{"formula": "AlHf4ScN2", "sg": "P-6m2, #187", "xc": "SevenNet-l3i5 (machine-learned potential)", "average volume per atom [Å³ per atom]": 16.5}